Calculated properties

According to GGA-PBE, Nb3WSi2 (C2) has a mean density of states in a window of roughly ±0.4 eV centred on E_F of 0.726 states/eV per atom.
At the GGA-PBE level, Ta3V7Ge6 (P-62m) (+3% isotropic strain within the (10-10) plane) shows a mean density of states in a window of roughly ±0.4 eV centred on E_F of 0.778 states/eV per atom, a strain energy per atom of 27.82 meV atom⁻¹ and a mean biaxial stress (tension positive) of 9.123 GPa.
According to GGA-PBEsol, TiMn2 Laves phase has a mean density of states in a window of roughly ±0.4 eV centred on E_F of 1.233 states/eV per atom.
According to GGA-PBE, HfNiSi4 (P2/c) (at 9 GPa) has a mean density of states in a window of roughly ±0.4 eV centred on E_F of 0.374 states/eV per atom.
At the PBE+D3(BJ) level, TaWSe4 (Pmmn) (-1% axial strain in the [001] direction) shows a mean density of states in a window of roughly ±0.4 eV centred on E_F of 0.449 states/eV per atom, a strain energy per atom of 0.966 meV atom⁻¹ and a longitudinal stress in uniaxial tension (+) or compression (−) of -1.656 GPa.
At the GGA-PBEsol level, TaNb4VN6 (P4/mmm) shows a mean density of states in a window of roughly ±0.4 eV centred on E_F of 0.518 states/eV per atom, a spin polarisation near the Fermi level of 5.86 % and a maximum spin magnetic moment on a single atom of 0.751 μB.
At the rSCAN level, LiFeS2 (C2/m) (remark: doubtful) shows a mean density of states in a window of roughly ±0.4 eV centred on E_F of 0.304 states/eV per atom.
According to r²SCAN, W2MoReS8 (Pmm2) (+0.75% axial strain in the [100] direction) has a mean density of states in a window of roughly ±0.4 eV centred on E_F of 0.225 states/eV per atom.
According to LDA, Fe4SnGe7 (Amm2) has a mean density of states in a window of roughly ±0.4 eV centred on E_F of 0.550 states/eV per atom, a spin polarisation near the Fermi level of -28.22 % and a maximum spin magnetic moment on a single atom of 1.459 μB.
At the r²SCAN level, LiGaTaP3 (Ama2) shows a mean density of states in a window of roughly ±0.4 eV centred on E_F of 0.315 states/eV per atom.
According to GGA-PBEsol, Cr3Hf2ZrN6 (Amm2) has a mean density of states in a window of roughly ±0.4 eV centred on E_F of 0.340 states/eV per atom, a spin polarisation near the Fermi level of 5.99 % and a maximum spin magnetic moment on a single atom of 2.549 μB.
At the r²SCAN+rVV10 level, TaMo3Se8 (Imm2) (+1% isotropic strain within the (010) plane) (remark: doubtful) shows a mean density of states in a window of roughly ±0.4 eV centred on E_F of 0.249 states/eV per atom.
According to r²SCAN, TiTaNb2Ir8 (R3m) (lattice fixed to that of TiTaNb2Co8) has a mean density of states in a window of roughly ±0.4 eV centred on E_F of 0.822 states/eV per atom.
According to r²SCAN, TiMo3CN3 (P3m1) (-2.25% isotropic strain within the (11-20) plane) has a mean density of states in a window of roughly ±0.4 eV centred on E_F of 0.418 states/eV per atom and a mean biaxial stress (tension positive) of -17.12 GPa.
According to r²SCAN+rVV10, WMo2ReSe8 (Pmm2) has a mean density of states in a window of roughly ±0.4 eV centred on E_F of 0.215 states/eV per atom.
At the BLYP+SOC level, PbSiCSn (P3m1) shows a mean density of states in a window of roughly ±0.4 eV centred on E_F of 0.346 states/eV per atom.